NaAlSe2 (I4/mcm) / r2SCAN / compression modulus 32 GPa
YGa3 (P63/mmc) / r2SCAN / compression modulus 78 GPa
NbSi (Pnma) / r2SCAN / compression modulus 198 GPa
TaAlB (Cmcm) / r2SCAN / compression modulus 207 GPa
K2ZrTeO6 (Fm-3m) / r²SCAN+rVV10 / compression modulus 173 GPa
PdSnSe3 (C2/m) / r²SCAN+rVV10 / compression modulus 27 GPa
Ba3LaAu4 (P4/mmm) / r2SCAN / compression modulus 43 GPa
Pt2Te2Se (R-3m) / r2SCAN / compression modulus 35 GPa
Hg3TeS2 (Cc) / r²SCAN+rVV10 / compression modulus 54 GPa
BiMg2O2(PO4) (Cmcm) / r2SCAN / compression modulus 97 GPa
Nd2MgO4 (Pnma) / r2SCAN / compression modulus 84 GPa
YThN2 (R-3m) / r2SCAN / compression modulus 171 GPa